ωB97M-V//ωB97X-D3(BJ) run on gas-phase ion-pair dissociation e⁻ + SnH2(OH2) → SnH(OH2)⁺ + H⁻ + e⁻ (remark: not checked against measurements) finished: thermochemical threshold energy at 0 K = 8.18 eV
B2GP-PLYP-D3(BJ)//ωB97X-D3(BJ) run on gas-phase dissociative electron attachment e⁻ + SnCl3(OPh) → SnCl2(OPh) + Cl⁻ (remark: not checked against measurements; spin-contaminated) finished: thermochemical threshold energy at 0 K = -0.13 eV
B2GP-PLYP-D3(BJ)//ωB97X-D3(BJ) run on gas-phase dissociative ionization e⁻ + InH(OMe)2 → In(OMe)2 + H⁺ + 2 e⁻ (remark: not checked against measurements) finished: thermochemical threshold energy at 0 K = 16.35 eV
r²SCAN-D4//ωB97X-D3(BJ) run on gas-phase dissociative ionization e⁻ + InMe2Br → InMe2⁺ + Br + 2 e⁻ (remark: not checked against measurements) finished: thermochemical threshold energy at 0 K = 9.70 eV
ωB97M-V//ωB97X-D3(BJ) run on gas-phase electron-impact dissociative ionization e + PtI3 → PtI2⁺ + I + 2e (remark: not checked against measurements; includes a large, rough spin-orbit shift) finished: thermochemical threshold energy at 0 K = 10.44 eV
PBE0-D3(BJ)//ωB97X-D3(BJ) run on gas-phase dissociative electron attachment e⁻ + (SiMeCl2)2 → CH3SiCl2SiCl2CH2⁻ + H, parent molecule: 1,1,2,2-tetrachloro-1,2-dimethyldisilane (remark: not checked against measurements) finished: thermochemical threshold energy at 0 K = 2.03 eV
PBE0-D3(BJ)//ωB97X-D3(BJ) run on the gas-phase dissociative ionization e⁻ + GaH2(SiMe3) → GaH2 + SiMe3⁺ + 2 e⁻ (remark: not checked against measurements) finished: thermochemical threshold energy at 0 K = 9.09 eV
ωB97M-V//ωB97X-D3(BJ) run on gas-phase ion-pair dissociation e⁻ + ZnFI → ZnI⁺ + F⁻ + e⁻ (remark: not checked against measurements) finished: thermochemical threshold energy at 0 K = 10.04 eV